tetragonal (P42/nmc) ZrO2 co-doped with 6.25 at.% Mg and 12.5 at.% Ta (cation basis) (stress-free, Zr26Ta4Mg2O64 SQS supercell, one configuration) was studied in r2SCAN+rVV10, where its ECN(Ta) equals 6.1, its mean bond distance of Ta to its bonded neighbours equals 2.019 angstrom, its ECN(Zr) equals 6.5, its mean bond distance of Zr to its bonded neighbours equals 2.143 angstrom, its ECN(Mg) equals 4.9 and its mean bond distance of Mg to its bonded neighbours equals 2.068 angstrom.